Simulation summary

Task: estimate the r²SCAN result for Ca3Ag2Sn in P-3m1.
Answer: shear modulus 25 GPa and Young's modulus 63 GPa

Task: estimate the r2SCAN+rVV10 result for Ta$_{12}$CTe$_{48}$ in P4 (no spin).
Answer: density 7.67 g/cm³, cohesive energy 3.97 eV/atom and states at Fermi level 0.13 per eV per atom

Task: estimate the HSE result for yttrium scandium gallium garnet in Ia$\bar{3}$d.
Answer: calculated least direct gap 5.52 eV, calculated band gap with spin-orbit coupling 5.50 eV, density 5.19 g/cm³ and energy above competing phases -23 meV/atom
In experiments on it, the density is 5.2 g/cm³ (garnet).

Task: estimate the HSE result for CsBiO2 in C2/c.
Answer: volume 25 Å³/atom

Q: What does r²SCAN give for the (01$\bar{1}$8) surface of Hf$_{5}$Sn$_{2}$ in R$\bar{3}$m?
A: The surface energy is 1.6 J/m2.

Q: What does r2SCAN+rVV10 give for a neutral missing S atom (V$_{S}$) in AgHg$_{2}$AlS$_{4}$ in I$\bar{4}$2m (S-rich)?
A: The formation energy is 1.9 eV.

Q: What does r2SCAN+rVV10 give for the (001) surface of KC4ON3H2 in P21/c?
A: The semilocal electron affinity is 0.91 eV and the semilocal ionisation energy is 5.04 eV.

Task: estimate the r²SCAN result for the (21-30) surface of LiGaGe in P63mc.
Answer: surface energy 0.8 J/m2